Simulation summary

| Crystal | Space group | Functional | Remark | Bulk modulus [GPa] |
|---|---|---|---|---|
| Li2ReCl6 | P-31m | LDA | not the ground state | 22 |